{"compound": "CaRu4Sn6", "space_group": "I-42m", "system": "(001) surface, 9.8 Å film", "method": "rMS-RPBEl", "calculated band gap Eg [eV]": 0.00}
{"compound": "SrMgAu", "space_group": "Pnma", "system": "(001) facet, 8.9 Å thick film", "method": "MS1", "calculated band gap Eg [eV]": 0.00}
{"compound": "CaGa₄O₇", "space_group": "C2/c", "system": "Hg on the Ga site (site 2 of 2), 1 out of 8", "method": "DFT-HSE06", "calculated max. energy gap near EF [eV]": 2.411, "calculated HOMO-LUMO gap [eV]": 1.519, "total spin magnetic moment of the cell [μB]": 1, "largest local spin magnetic moment μ_spin [μB]": 0.561}
{"compound": "In₂AlAs₂Sb", "space_group": "I4̄m2", "system": "(100) facet, 10.8 Å thick film", "method": "HISS+SOC", "calculated band gap Eg [eV]": 1.20}
{"compound": "Mn₂TiCrTe₆", "space_group": "R3", "system": "neutral Te vacancy (site 2 of 2), vs. pure elements, 30 atoms/cell", "method": "SCAN+rVV10", "remark": "doubtful: it includes the strain energy of another functional's geometry", "formation energy [eV]": 1.67}
{"compound": "Sc8InS4", "space_group": "I4/m", "method": "DFT-r2SCAN", "lattice parameter a [Å]": 12.18, "c [Å]": 3.625}
{"compound": "Fr₂NaFeCl₆", "space_group": "Fm3̄m", "method": "optPBE-vdW", "net magnetization [μB/atom]": 0.50}
{"compound": "La3N2S", "space_group": "P-3m1", "system": "(11-20) surface, 7.6 Å film", "method": "optB88-vdW", "mean density of states in a window of roughly ±0.2 eV centred on EF [states/eV per atom]": 0.492}
{"compound": "YFe₆Ga₆", "space_group": "Immm", "system": "neutral antisite Y on the Fe sublattice (site 2 of 2), simulation box of 26 atoms", "method": "DFT-PBEsol", "mean density of states in a window of roughly ±0.4 eV centred on EF [states/eV per atom]": 0.651, "DOS spin polarization near EF [%]": -22.01, "total spin magnetic moment of the cell [μB]": 18.28, "largest local spin magnetic moment μ_spin [μB]": 2.002}
{"compound": "lanthanum diantimonide (LaSb₂)", "space_group": "P4/nmm", "system": "(100) facet, 13.6 Å thick film", "method": "DFT (LDA)", "remark": "doubtful: it includes the strain energy of another functional's geometry", "surface energy σ [J/m2]": 0.58}
{"compound": "Sb₃AsSe₆", "space_group": "P2₁/m", "system": "2D slab, layer count 1", "method": "HSE06+D3", "calculated direct gap Eg,dir [eV]": 1.246}
{"compound": "Mg₂YGa₄", "space_group": "C2/c", "system": "(001) facet, 11.5 Å thick film", "method": "DFT-r2SCAN", "work function [eV]": 3.85}